## PtNiSi$_{2}$ [#11], B$_\text{i}$ defect
r2SCAN results
E$_{b}$ of one added B atom: -1.72 eV
ΔV$_{rel}$(B_i): 8.5 Å³
difference in total cell magnetic moment (with minus without one interstitial B atom): 0.00 μB

## Li5As4 [C2/m], interstitial B
r2SCAN results
remark: with the framework broken
E$_{b}$ of one added B atom: -1.47 eV